Relaxed structures from a DFT study of the etch step (*Ge)2(*GeF)GeF + NH3(g) → (*Ge)2(*GeF)Ge(NH2) + HF(g) (NH3 replacing F) on Ge(100)-(2×1), with one F on each dimer atom

They can include metastable forms, forms that only their symmetry keeps from distorting, and reference structures, such as a clean host or a free molecule. Many lattices were held, and may come from another functional. Learned potentials proposed many of the starting structures, and made any amorphous part.

A slab (8 F, 56 Ge, 19 H and 1 N atoms), relaxed in r2SCAN+rVV10 with the first 32 atoms held:
84
Lattice="11.3135 0 0 0 11.3135 0 0 0 27.5" pbc="T T F"
H 3.677 0.849 6.007
H 9.331 0.846 6
H 4.808 1.98 6.007
H 10.467 1.982 6
H 0.846 3.674 6
H 6.505 3.677 6.007
H 1.982 4.811 6
H 7.637 4.808 6.007
H 3.674 6.503 6
H 9.334 6.505 6.007
H 4.811 7.639 6
H 10.465 7.637 6.007
H 0.849 9.334 6.007
H 6.503 9.331 6
H 1.98 10.465 6.007
H 7.639 10.467 6
Ge 2.828 0 6.937
Ge 8.485 0 6.937
Ge 0 2.828 6.937
Ge 5.657 2.828 6.937
Ge 2.828 5.657 6.937
Ge 8.485 5.657 6.937
Ge 0 8.485 6.937
Ge 5.657 8.485 6.937
Ge 1.414 1.414 8.352
Ge 7.071 1.414 8.352
Ge 4.243 4.243 8.352
Ge 9.899 4.243 8.352
Ge 1.414 7.071 8.352
Ge 7.071 7.071 8.352
Ge 4.243 9.899 8.352
Ge 9.899 9.899 8.352
Ge 11.292 0.024 9.761
Ge 2.809 2.843 9.764
Ge 8.508 2.812 9.763
Ge 0.012 5.637 9.769
Ge 5.64 5.675 9.762
Ge 2.844 8.474 9.762
Ge 8.468 8.498 9.762
Ge 5.674 11.297 9.768
Ge 4.247 1.426 11.119
Ge 7.083 4.249 11.107
Ge 9.887 7.066 11.122
Ge 1.411 9.91 11.108
Ge 1.405 4.228 11.246
Ge 4.229 7.066 11.233
Ge 7.082 9.897 11.242
Ge 9.901 1.415 11.252
Ge 2.813 0.022 12.502
Ge 5.679 2.842 12.49
Ge 8.468 5.66 12.528
Ge 11.309 8.491 12.483
Ge 11.301 2.827 12.728
Ge 2.841 5.624 12.68
Ge 5.655 8.478 12.674
Ge 8.506 11.298 12.703
Ge 7.02 1.44 14.015
Ge 4.405 4.272 14.024
Ge 1.338 7.081 13.982
Ge 4.19 9.948 13.997
Ge 1.461 1.366 14.087
Ge 9.815 4.282 14.074
Ge 7.088 7.031 14.055
Ge 9.971 9.835 14.054
Ge 5.116 0.526 15.236
Ge 3.407 2.377 15.178
Ge 2.345 8.925 15.215
Ge 7.927 3.298 15.298
Ge 10.772 6.184 15.286
Ge 8.983 7.973 15.294
Ge 0.562 10.745 15.311
Ge 6.287 5.218 15.519
F 2.966 8.278 16.745
F 3.183 2.976 16.843
F 7.451 5.81 16.827
F 5.508 0.113 16.889
F 8.405 2.774 16.893
F 0.018 5.779 16.891
H 4.357 6.344 16.932
F 8.593 8.538 16.894
F 0.169 11.142 16.963
H 4.261 4.704 17.147
N 4.911 5.493 17.057
H 5.453 5.595 17.913

A slab (8 F, 56 Ge, 19 H and 1 N atoms), relaxed in r2SCAN+rVV10 with the first 32 atoms held:
84
Lattice="11.3135 0 0 0 11.3135 0 0 0 27.5" pbc="T T F"
H 3.677 0.849 6.007
H 9.331 0.846 6
H 4.808 1.98 6.007
H 10.467 1.982 6
H 0.846 3.674 6
H 6.505 3.677 6.007
H 1.982 4.811 6
H 7.637 4.808 6.007
H 3.674 6.503 6
H 9.334 6.505 6.007
H 4.811 7.639 6
H 10.465 7.637 6.007
H 0.849 9.334 6.007
H 6.503 9.331 6
H 1.98 10.465 6.007
H 7.639 10.467 6
Ge 2.828 0 6.937
Ge 8.485 0 6.937
Ge 0 2.828 6.937
Ge 5.657 2.828 6.937
Ge 2.828 5.657 6.937
Ge 8.485 5.657 6.937
Ge 0 8.485 6.937
Ge 5.657 8.485 6.937
Ge 1.414 1.414 8.352
Ge 7.071 1.414 8.352
Ge 4.243 4.243 8.352
Ge 9.899 4.243 8.352
Ge 1.414 7.071 8.352
Ge 7.071 7.071 8.352
Ge 4.243 9.899 8.352
Ge 9.899 9.899 8.352
Ge 11.295 0.021 9.766
Ge 2.808 2.846 9.759
Ge 8.509 2.808 9.769
Ge 0.01 5.641 9.761
Ge 5.645 5.672 9.759
Ge 2.834 8.479 9.772
Ge 8.469 8.501 9.766
Ge 5.681 11.29 9.759
Ge 4.24 1.404 11.094
Ge 7.087 4.254 11.115
Ge 9.908 7.081 11.117
Ge 1.39 9.9 11.134
Ge 1.395 4.23 11.235
Ge 4.247 7.075 11.227
Ge 7.1 9.922 11.246
Ge 9.898 1.404 11.26
Ge 2.814 0.02 12.499
Ge 5.677 2.802 12.46
Ge 8.497 5.674 12.514
Ge 11.267 8.512 12.534
Ge 2.81 5.66 12.649
Ge 11.304 2.82 12.72
Ge 5.667 8.503 12.663
Ge 8.55 11.265 12.744
Ge 4.234 4.139 13.939
Ge 7.043 1.445 14.012
Ge 1.366 7.12 13.989
Ge 7.119 7.063 14.027
Ge 4.197 9.954 13.996
Ge 1.424 1.323 14.081
Ge 9.866 4.317 14.065
Ge 9.833 9.681 14.18
Ge 6.125 5.112 15.086
Ge 5.148 0.513 15.237
Ge 3.358 2.28 15.243
Ge 7.921 3.379 15.224
Ge 2.338 8.976 15.226
Ge 10.874 6.161 15.323
Ge 0.477 10.706 15.274
Ge 8.887 7.698 15.634
F 8.253 6.313 16.753
F 2.923 8.391 16.785
F 5.538 0.104 16.891
F 3.188 2.886 16.888
F 8.074 3.095 16.949
F 0.176 5.58 16.853
F 8.61 8.83 16.937
F 0.21 11.166 16.94
N 5.708 5.495 17.025
H 5.014 6.233 17.143
H 6.615 5.812 17.405
H 5.382 4.664 17.518

A slab (8 F, 56 Ge, 19 H and 1 N atoms), relaxed in r2SCAN+rVV10 with the first 32 atoms held:
84
Lattice="11.3135 0 0 0 11.3135 0 0 0 27.5" pbc="T T F"
H 3.677 0.849 6.007
H 9.331 0.846 6
H 4.808 1.98 6.007
H 10.467 1.982 6
H 0.846 3.674 6
H 6.505 3.677 6.007
H 1.982 4.811 6
H 7.637 4.808 6.007
H 3.674 6.503 6
H 9.334 6.505 6.007
H 4.811 7.639 6
H 10.465 7.637 6.007
H 0.849 9.334 6.007
H 6.503 9.331 6
H 1.98 10.465 6.007
H 7.639 10.467 6
Ge 2.828 0 6.937
Ge 8.485 0 6.937
Ge 0 2.828 6.937
Ge 5.657 2.828 6.937
Ge 2.828 5.657 6.937
Ge 8.485 5.657 6.937
Ge 0 8.485 6.937
Ge 5.657 8.485 6.937
Ge 1.414 1.414 8.352
Ge 7.071 1.414 8.352
Ge 4.243 4.243 8.352
Ge 9.899 4.243 8.352
Ge 1.414 7.071 8.352
Ge 7.071 7.071 8.352
Ge 4.243 9.899 8.352
Ge 9.899 9.899 8.352
Ge 11.295 0.021 9.765
Ge 2.808 2.846 9.759
Ge 8.507 2.809 9.769
Ge 0.011 5.64 9.76
Ge 5.645 5.672 9.76
Ge 2.836 8.478 9.772
Ge 8.47 8.501 9.764
Ge 5.68 11.29 9.759
Ge 4.239 1.406 11.095
Ge 7.087 4.254 11.117
Ge 9.909 7.081 11.116
Ge 1.393 9.9 11.13
Ge 1.397 4.232 11.235
Ge 4.249 7.075 11.23
Ge 7.097 9.919 11.245
Ge 9.897 1.404 11.257
Ge 2.814 0.019 12.496
Ge 5.673 2.806 12.464
Ge 8.498 5.677 12.515
Ge 11.271 8.512 12.53
Ge 11.306 2.821 12.715
Ge 2.811 5.662 12.653
Ge 5.666 8.504 12.668
Ge 8.547 11.266 12.738
Ge 4.232 4.143 13.949
Ge 7.042 1.444 14.009
Ge 1.37 7.128 13.993
Ge 7.12 7.064 14.031
Ge 4.196 9.958 13.999
Ge 1.424 1.325 14.074
Ge 9.875 4.323 14.062
Ge 9.836 9.686 14.168
Ge 6.132 5.107 15.088
Ge 5.148 0.517 15.239
Ge 3.352 2.281 15.245
Ge 7.929 3.377 15.211
Ge 2.331 8.99 15.23
Ge 10.872 6.174 15.32
Ge 0.469 10.715 15.269
Ge 8.89 7.719 15.628
F 8.283 6.345 16.776
F 2.897 8.419 16.799
F 5.536 0.098 16.891
F 3.152 2.868 16.892
F 8.063 3.102 16.94
F 0.171 5.594 16.851
F 8.592 8.867 16.913
F 0.19 11.176 16.932
N 5.786 5.466 17.042
H 5.034 6.133 17.21
H 6.688 5.861 17.363
H 5.581 4.609 17.555

A slab (8 F, 56 Ge, 19 H and 1 N atoms), relaxed in r2SCAN+rVV10 with the first 32 atoms held:
84
Lattice="11.3135 0 0 0 11.3135 0 0 0 27.5" pbc="T T F"
H 3.677 0.849 6.007
H 9.331 0.846 6
H 4.808 1.98 6.007
H 10.467 1.982 6
H 0.846 3.674 6
H 6.505 3.677 6.007
H 1.982 4.811 6
H 7.637 4.808 6.007
H 3.674 6.503 6
H 9.334 6.505 6.007
H 4.811 7.639 6
H 10.465 7.637 6.007
H 0.849 9.334 6.007
H 6.503 9.331 6
H 1.98 10.465 6.007
H 7.639 10.467 6
Ge 2.828 0 6.937
Ge 8.485 0 6.937
Ge 0 2.828 6.937
Ge 5.657 2.828 6.937
Ge 2.828 5.657 6.937
Ge 8.485 5.657 6.937
Ge 0 8.485 6.937
Ge 5.657 8.485 6.937
Ge 1.414 1.414 8.352
Ge 7.071 1.414 8.352
Ge 4.243 4.243 8.352
Ge 9.899 4.243 8.352
Ge 1.414 7.071 8.352
Ge 7.071 7.071 8.352
Ge 4.243 9.899 8.352
Ge 9.899 9.899 8.352
Ge 11.293 0.024 9.761
Ge 2.808 2.846 9.762
Ge 8.501 2.814 9.765
Ge 0.016 5.638 9.761
Ge 5.642 5.674 9.764
Ge 2.846 8.47 9.765
Ge 8.469 8.499 9.763
Ge 5.676 11.293 9.764
Ge 4.242 1.417 11.105
Ge 7.078 4.249 11.117
Ge 9.901 7.07 11.111
Ge 1.41 9.904 11.105
Ge 9.898 1.418 11.248
Ge 1.407 4.239 11.245
Ge 4.243 7.071 11.243
Ge 7.075 9.894 11.244
Ge 2.823 0.007 12.487
Ge 5.654 2.832 12.487
Ge 8.5 5.655 12.51
Ge 11.31 8.493 12.489
Ge 11.303 2.837 12.714
Ge 2.815 5.664 12.688
Ge 5.668 8.474 12.7
Ge 8.491 11.308 12.694
Ge 1.452 1.354 14.039
Ge 7.024 1.467 14.011
Ge 4.277 4.194 14.016
Ge 7.123 7.001 14.045
Ge 1.343 7.118 14.021
Ge 9.936 9.829 14.036
Ge 4.194 9.953 14.011
Ge 9.853 4.306 14.077
Ge 5.139 0.524 15.243
Ge 3.354 2.302 15.246
Ge 2.316 8.993 15.24
Ge 7.932 3.36 15.251
Ge 6.152 5.124 15.273
Ge 10.792 6.197 15.319
Ge 8.99 7.963 15.315
Ge 0.515 10.773 15.268
F 2.831 8.499 16.84
F 5.551 0.095 16.883
F 3.017 2.782 16.895
F 8.222 2.864 16.899
F 0.09 5.768 16.889
F 8.5 8.613 16.855
F 0.102 11.214 16.903
F 8.509 5.805 17.006
N 6.032 5.569 17.106
H 7.522 5.768 17.241
H 5.451 6.383 17.294
H 5.681 4.799 17.671

A slab (8 F, 56 Ge, 19 H and 1 N atoms), relaxed in r2SCAN+rVV10 with the first 32 atoms held:
84
Lattice="11.3135 0 0 0 11.3135 0 0 0 27.5" pbc="T T F"
H 3.677 0.849 6.007
H 9.331 0.846 6
H 4.808 1.98 6.007
H 10.467 1.982 6
H 0.846 3.674 6
H 6.505 3.677 6.007
H 1.982 4.811 6
H 7.637 4.808 6.007
H 3.674 6.503 6
H 9.334 6.505 6.007
H 4.811 7.639 6
H 10.465 7.637 6.007
H 0.849 9.334 6.007
H 6.503 9.331 6
H 1.98 10.465 6.007
H 7.639 10.467 6
Ge 2.828 0 6.937
Ge 8.485 0 6.937
Ge 0 2.828 6.937
Ge 5.657 2.828 6.937
Ge 2.828 5.657 6.937
Ge 8.485 5.657 6.937
Ge 0 8.485 6.937
Ge 5.657 8.485 6.937
Ge 1.414 1.414 8.352
Ge 7.071 1.414 8.352
Ge 4.243 4.243 8.352
Ge 9.899 4.243 8.352
Ge 1.414 7.071 8.352
Ge 7.071 7.071 8.352
Ge 4.243 9.899 8.352
Ge 9.899 9.899 8.352
Ge 11.294 0.021 9.761
Ge 2.808 2.848 9.764
Ge 8.501 2.814 9.765
Ge 0.016 5.639 9.762
Ge 5.642 5.675 9.762
Ge 2.848 8.468 9.763
Ge 8.469 8.5 9.765
Ge 5.675 11.294 9.761
Ge 4.244 1.415 11.104
Ge 7.071 4.244 11.115
Ge 9.897 7.066 11.116
Ge 1.413 9.901 11.103
Ge 9.897 1.416 11.244
Ge 1.411 4.245 11.247
Ge 4.247 7.071 11.245
Ge 7.073 9.896 11.244
Ge 2.83 0.001 12.485
Ge 5.656 2.826 12.491
Ge 8.483 5.655 12.512
Ge 0.004 8.485 12.485
Ge 8.482 0.002 12.694
Ge 11.307 2.833 12.702
Ge 2.833 5.657 12.694
Ge 5.664 8.481 12.704
Ge 1.471 1.366 14.022
Ge 7.027 1.474 14.027
Ge 4.303 4.199 14.026
Ge 1.369 7.125 14.02
Ge 9.958 9.855 14.016
Ge 4.195 9.957 14.023
Ge 9.846 4.292 14.056
Ge 7.127 7.022 14.06
Ge 5.14 0.528 15.254
Ge 3.354 2.313 15.255
Ge 7.96 3.352 15.291
Ge 6.185 5.129 15.286
Ge 10.803 6.185 15.264
Ge 9.029 7.971 15.26
Ge 2.313 9.009 15.254
Ge 0.528 10.795 15.252
F 5.574 0.086 16.883
F 2.906 2.747 16.883
F 8.367 2.771 16.888
F 5.625 5.527 16.894
F 0.013 5.774 16.882
F 8.634 8.478 16.891
F 2.756 8.567 16.881
F 0.078 11.235 16.878
N 8.481 5.547 17.431
H 9.316 5.08 17.773
H 8.515 6.504 17.774
H 7.689 5.11 17.892

A slab (8 F, 56 Ge, 19 H and 1 N atoms), relaxed in r2SCAN+rVV10 with the first 32 atoms held:
84
Lattice="11.3135 0 0 0 11.3135 0 0 0 27.5" pbc="T T F"
H 3.677 0.849 6.007
H 9.331 0.846 6
H 4.808 1.98 6.007
H 10.467 1.982 6
H 0.846 3.674 6
H 6.505 3.677 6.007
H 1.982 4.811 6
H 7.637 4.808 6.007
H 3.674 6.503 6
H 9.334 6.505 6.007
H 4.811 7.639 6
H 10.465 7.637 6.007
H 0.849 9.334 6.007
H 6.503 9.331 6
H 1.98 10.465 6.007
H 7.639 10.467 6
Ge 2.828 0 6.937
Ge 8.485 0 6.937
Ge 0 2.828 6.937
Ge 5.657 2.828 6.937
Ge 2.828 5.657 6.937
Ge 8.485 5.657 6.937
Ge 0 8.485 6.937
Ge 5.657 8.485 6.937
Ge 1.414 1.414 8.352
Ge 7.071 1.414 8.352
Ge 4.243 4.243 8.352
Ge 9.899 4.243 8.352
Ge 1.414 7.071 8.352
Ge 7.071 7.071 8.352
Ge 4.243 9.899 8.352
Ge 9.899 9.899 8.352
Ge 11.298 0.018 9.767
Ge 2.805 2.847 9.766
Ge 8.513 2.807 9.759
Ge 0.004 5.644 9.758
Ge 5.639 5.677 9.762
Ge 2.844 8.475 9.769
Ge 8.469 8.502 9.768
Ge 5.673 11.293 9.754
Ge 4.24 1.403 11.101
Ge 7.085 4.244 11.094
Ge 9.894 7.067 11.126
Ge 1.415 9.907 11.129
Ge 1.386 4.242 11.235
Ge 4.244 7.078 11.244
Ge 7.069 9.908 11.239
Ge 9.906 1.413 11.254
Ge 5.702 2.789 12.448
Ge 2.836 0.009 12.525
Ge 8.493 5.63 12.512
Ge 0.008 8.475 12.509
Ge 8.484 0.004 12.702
Ge 11.3 2.836 12.725
Ge 2.802 5.656 12.658
Ge 5.666 8.496 12.694
Ge 4.276 4.147 13.882
Ge 7.137 7.032 14.01
Ge 1.377 7.106 14.045
Ge 9.955 9.852 14.033
Ge 1.451 1.368 14.072
Ge 7.067 1.503 14.056
Ge 9.809 4.258 14.095
Ge 4.203 9.937 14.05
Ge 5.169 0.526 15.236
Ge 3.402 2.315 15.21
Ge 7.756 3.543 15.251
Ge 5.811 5.399 15.263
Ge 10.791 6.167 15.258
Ge 9.014 7.955 15.255
Ge 2.329 8.98 15.292
Ge 0.537 10.763 15.274
F 4.576 6.709 15.71
F 5.555 0.179 16.906
F 3.274 2.972 16.86
F 11.212 5.766 16.908
F 8.522 8.313 16.899
F 0.094 11.203 16.906
F 8.006 3.203 16.986
F 2.674 8.627 16.963
H 4.765 4.334 17.341
N 5.6 4.926 17.257
H 6.401 4.418 17.64
H 5.431 5.786 17.776

A slab (8 F, 56 Ge, 19 H and 1 N atoms), relaxed in r2SCAN+rVV10 with the first 32 atoms held:
84
Lattice="11.3135 0 0 0 11.3135 0 0 0 27.5" pbc="T T F"
H 3.677 0.849 6.007
H 9.331 0.846 6
H 4.808 1.98 6.007
H 10.467 1.982 6
H 0.846 3.674 6
H 6.505 3.677 6.007
H 1.982 4.811 6
H 7.637 4.808 6.007
H 3.674 6.503 6
H 9.334 6.505 6.007
H 4.811 7.639 6
H 10.465 7.637 6.007
H 0.849 9.334 6.007
H 6.503 9.331 6
H 1.98 10.465 6.007
H 7.639 10.467 6
Ge 2.828 0 6.937
Ge 8.485 0 6.937
Ge 0 2.828 6.937
Ge 5.657 2.828 6.937
Ge 2.828 5.657 6.937
Ge 8.485 5.657 6.937
Ge 0 8.485 6.937
Ge 5.657 8.485 6.937
Ge 1.414 1.414 8.352
Ge 7.071 1.414 8.352
Ge 4.243 4.243 8.352
Ge 9.899 4.243 8.352
Ge 1.414 7.071 8.352
Ge 7.071 7.071 8.352
Ge 4.243 9.899 8.352
Ge 9.899 9.899 8.352
Ge 11.295 0.021 9.76
Ge 2.81 2.846 9.765
Ge 8.502 2.813 9.765
Ge 0.015 5.64 9.763
Ge 5.641 5.675 9.762
Ge 2.85 8.466 9.763
Ge 8.469 8.501 9.766
Ge 5.675 11.294 9.762
Ge 4.247 1.417 11.109
Ge 7.072 4.245 11.114
Ge 9.896 7.067 11.118
Ge 1.417 9.903 11.101
Ge 9.898 1.416 11.245
Ge 1.411 4.245 11.246
Ge 4.246 7.069 11.246
Ge 7.072 9.898 11.247
Ge 2.831 0.001 12.487
Ge 5.661 2.828 12.494
Ge 8.483 5.651 12.514
Ge 0.007 8.488 12.484
Ge 8.484 0.005 12.697
Ge 11.309 2.832 12.702
Ge 2.835 5.651 12.696
Ge 5.662 8.479 12.704
Ge 1.471 1.365 14.024
Ge 7.032 1.479 14.035
Ge 4.309 4.197 14.031
Ge 1.377 7.131 14.017
Ge 9.959 9.853 14.017
Ge 4.197 9.958 14.025
Ge 9.847 4.291 14.06
Ge 7.123 7.016 14.058
Ge 5.145 0.525 15.26
Ge 3.356 2.31 15.256
Ge 7.957 3.359 15.307
Ge 6.184 5.132 15.305
Ge 10.807 6.192 15.252
Ge 9.023 7.97 15.255
Ge 2.315 9.013 15.26
Ge 0.526 10.794 15.256
F 5.588 0.063 16.881
F 2.899 2.763 16.876
F 8.362 2.776 16.903
F 5.596 5.54 16.899
F 11.311 5.785 16.881
F 8.61 8.479 16.88
F 2.76 8.569 16.885
F 0.082 11.233 16.883
N 8.397 5.583 17.44
H 9.35 5.405 17.747
H 8.153 6.516 17.761
H 7.806 4.936 17.951

A slab (7 F, 56 Ge, 18 H and 1 N atoms), relaxed in r2SCAN+rVV10 with the first 32 atoms held:
82
Lattice="11.3135 0 0 0 11.3135 0 0 0 27.5" pbc="T T F"
H 3.677 0.849 6.007
H 9.331 0.846 6
H 4.808 1.98 6.007
H 10.467 1.982 6
H 0.846 3.674 6
H 6.505 3.677 6.007
H 1.982 4.811 6
H 7.637 4.808 6.007
H 3.674 6.503 6
H 9.334 6.505 6.007
H 4.811 7.639 6
H 10.465 7.637 6.007
H 0.849 9.334 6.007
H 6.503 9.331 6
H 1.98 10.465 6.007
H 7.639 10.467 6
Ge 2.828 0 6.937
Ge 8.485 0 6.937
Ge 0 2.828 6.937
Ge 5.657 2.828 6.937
Ge 2.828 5.657 6.937
Ge 8.485 5.657 6.937
Ge 0 8.485 6.937
Ge 5.657 8.485 6.937
Ge 1.414 1.414 8.352
Ge 7.071 1.414 8.352
Ge 4.243 4.243 8.352
Ge 9.899 4.243 8.352
Ge 1.414 7.071 8.352
Ge 7.071 7.071 8.352
Ge 4.243 9.899 8.352
Ge 9.899 9.899 8.352
Ge 11.295 0.019 9.763
Ge 2.81 2.846 9.766
Ge 8.505 2.809 9.759
Ge 0.019 5.639 9.762
Ge 5.637 5.677 9.761
Ge 2.842 8.472 9.766
Ge 8.469 8.502 9.765
Ge 5.674 11.295 9.762
Ge 4.245 1.414 11.111
Ge 7.073 4.242 11.098
Ge 9.901 7.068 11.11
Ge 1.409 9.903 11.118
Ge 9.899 1.413 11.246
Ge 1.411 4.243 11.248
Ge 4.24 7.076 11.241
Ge 7.071 9.901 11.246
Ge 2.83 0.004 12.501
Ge 5.67 2.827 12.483
Ge 8.491 5.643 12.483
Ge 11.309 8.484 12.501
Ge 8.481 0.006 12.703
Ge 11.307 2.829 12.704
Ge 2.83 5.658 12.694
Ge 5.659 8.482 12.695
Ge 1.465 1.369 14.042
Ge 7.031 1.489 14.041
Ge 4.322 4.203 14.004
Ge 9.826 4.28 14.041
Ge 7.115 6.99 14.002
Ge 1.365 7.12 14.034
Ge 9.942 9.849 14.04
Ge 4.195 9.948 14.033
Ge 3.368 2.329 15.244
Ge 8.99 7.943 15.243
Ge 5.139 0.53 15.252
Ge 7.903 3.41 15.289
Ge 6.103 5.212 15.331
Ge 10.786 6.171 15.252
Ge 2.308 9.005 15.27
Ge 0.523 10.788 15.266
F 5.562 0.108 16.891
F 3.022 2.831 16.884
F 8.36 2.953 16.913
F 11.206 5.748 16.892
N 5.455 5.87 16.905
F 8.481 8.287 16.883
F 2.716 8.594 16.913
F 0.088 11.22 16.897
H 4.966 5.195 17.483
H 6.133 6.373 17.47

A slab (7 F, 56 Ge, 18 H and 1 N atoms), relaxed in r2SCAN+rVV10 with the first 32 atoms held:
82
Lattice="11.3135 0 0 0 11.3135 0 0 0 27.5" pbc="T T F"
H 3.677 0.849 6.007
H 9.331 0.846 6
H 4.808 1.98 6.007
H 10.467 1.982 6
H 0.846 3.674 6
H 6.505 3.677 6.007
H 1.982 4.811 6
H 7.637 4.808 6.007
H 3.674 6.503 6
H 9.334 6.505 6.007
H 4.811 7.639 6
H 10.465 7.637 6.007
H 0.849 9.334 6.007
H 6.503 9.331 6
H 1.98 10.465 6.007
H 7.639 10.467 6
Ge 2.828 0 6.937
Ge 8.485 0 6.937
Ge 0 2.828 6.937
Ge 5.657 2.828 6.937
Ge 2.828 5.657 6.937
Ge 8.485 5.657 6.937
Ge 0 8.485 6.937
Ge 5.657 8.485 6.937
Ge 1.414 1.414 8.352
Ge 7.071 1.414 8.352
Ge 4.243 4.243 8.352
Ge 9.899 4.243 8.352
Ge 1.414 7.071 8.352
Ge 7.071 7.071 8.352
Ge 4.243 9.899 8.352
Ge 9.899 9.899 8.352
Ge 11.293 0.02 9.762
Ge 2.81 2.846 9.764
Ge 8.503 2.81 9.761
Ge 0.018 5.639 9.762
Ge 5.637 5.677 9.761
Ge 2.843 8.472 9.765
Ge 8.468 8.504 9.765
Ge 5.674 11.296 9.763
Ge 4.244 1.417 11.11
Ge 7.072 4.243 11.102
Ge 9.898 7.069 11.109
Ge 1.409 9.905 11.113
Ge 9.898 1.414 11.247
Ge 1.41 4.24 11.247
Ge 4.241 7.075 11.241
Ge 7.072 9.903 11.247
Ge 2.824 0.01 12.496
Ge 5.667 2.828 12.486
Ge 8.489 5.647 12.487
Ge 11.306 8.489 12.495
Ge 8.481 0.009 12.706
Ge 11.303 2.831 12.706
Ge 2.831 5.653 12.69
Ge 5.661 8.483 12.695
Ge 1.462 1.37 14.044
Ge 7.029 1.492 14.043
Ge 4.322 4.203 14.012
Ge 9.822 4.283 14.046
Ge 7.115 6.993 14.012
Ge 1.361 7.119 14.019
Ge 9.945 9.851 14.041
Ge 4.195 9.956 14.021
Ge 3.364 2.328 15.247
Ge 8.991 7.951 15.247
Ge 5.137 0.53 15.253
Ge 7.9 3.413 15.292
Ge 10.788 6.176 15.253
Ge 2.315 8.998 15.252
Ge 0.528 10.785 15.272
Ge 6.105 5.211 15.353
F 5.559 0.079 16.884
F 2.995 2.836 16.88
F 8.378 2.934 16.899
F 11.243 5.756 16.883
F 8.478 8.325 16.877
F 2.781 8.53 16.87
F 0.103 11.205 16.908
N 5.669 5.661 17.054
H 4.759 5.38 17.394
H 5.919 6.588 17.373

A slab (7 F, 56 Ge, 18 H and 1 N atoms), relaxed in r2SCAN+rVV10 with the first 32 atoms held:
82
Lattice="11.3135 0 0 0 11.3135 0 0 0 27.5" pbc="T T F"
H 3.677 0.849 6.007
H 9.331 0.846 6
H 4.808 1.98 6.007
H 10.467 1.982 6
H 0.846 3.674 6
H 6.505 3.677 6.007
H 1.982 4.811 6
H 7.637 4.808 6.007
H 3.674 6.503 6
H 9.334 6.505 6.007
H 4.811 7.639 6
H 10.465 7.637 6.007
H 0.849 9.334 6.007
H 6.503 9.331 6
H 1.98 10.465 6.007
H 7.639 10.467 6
Ge 2.828 0 6.937
Ge 8.485 0 6.937
Ge 0 2.828 6.937
Ge 5.657 2.828 6.937
Ge 2.828 5.657 6.937
Ge 8.485 5.657 6.937
Ge 0 8.485 6.937
Ge 5.657 8.485 6.937
Ge 1.414 1.414 8.352
Ge 7.071 1.414 8.352
Ge 4.243 4.243 8.352
Ge 9.899 4.243 8.352
Ge 1.414 7.071 8.352
Ge 7.071 7.071 8.352
Ge 4.243 9.899 8.352
Ge 9.899 9.899 8.352
Ge 11.294 0.019 9.76
Ge 2.812 2.845 9.763
Ge 8.5 2.813 9.764
Ge 0.02 5.638 9.765
Ge 5.639 5.675 9.762
Ge 2.846 8.467 9.763
Ge 8.469 8.502 9.763
Ge 5.676 11.295 9.763
Ge 4.246 1.417 11.109
Ge 7.069 4.243 11.112
Ge 9.895 7.067 11.11
Ge 1.412 9.9 11.104
Ge 9.899 1.415 11.242
Ge 1.418 4.241 11.248
Ge 4.246 7.074 11.243
Ge 7.073 9.898 11.245
Ge 2.827 0.002 12.484
Ge 5.653 2.832 12.499
Ge 8.476 5.661 12.497
Ge 11.31 8.487 12.486
Ge 8.486 0.003 12.698
Ge -0.001 2.826 12.697
Ge 2.843 5.651 12.697
Ge 5.667 8.479 12.7
Ge 1.474 1.365 14.027
Ge 7.02 1.469 14.034
Ge 4.323 4.212 14.047
Ge 9.844 4.293 14.024
Ge 7.098 6.99 14.05
Ge 1.363 7.119 14.012
Ge 9.954 9.849 14.031
Ge 4.197 9.958 14.013
Ge 10.789 6.183 15.249
Ge 8.996 7.958 15.245
Ge 2.316 9 15.242
Ge 5.128 0.528 15.261
Ge 3.352 2.325 15.263
Ge 7.944 3.374 15.252
Ge 0.531 10.791 15.263
Ge 6.163 5.128 15.378
F 2.805 8.499 16.846
F 5.565 0.067 16.884
F 2.877 2.731 16.889
F 8.363 2.987 16.906
F 11.221 5.755 16.884
F 8.559 8.355 16.89
F 0.096 11.217 16.895
N 5.713 5.275 17.139
H 5.105 6.049 17.382
H 6.501 5.246 17.777
